Computed values

* β-GaSe [P63/mmc], Bi substituting for Se, under -0.8% of biaxial strain in the (0001) plane, 6.25% Bi: PBE+D3(BJ) cell parameter a 3.737 angstrom, c lattice constant 16.45 angstrom, average distance from the dopant site to its 3 nearest neighbors 2.753 angstrom, change in cell volume per atom 2.344 %
* trigonal Te [P3221, no. 154], substitutional Bi, on 1 of 27 sublattice sites: DFT-PBEsol cell parameter a 4.326 angstrom, average distance from the dopant site to its 2 nearest neighbors 3.016 angstrom, change in cell volume per atom 0.039 %
* phenacite-type Ge3N4: DFT-PBEsol cell parameter a 8.051 angstrom, c lattice constant 3.082 angstrom [measured: a = 8.038, c = 3.074 Å (β)]
* Ga3AsSb2 [P3m1, no. 156]: DFT-PBE cell parameter a 4.292 angstrom, c lattice constant 10.51 angstrom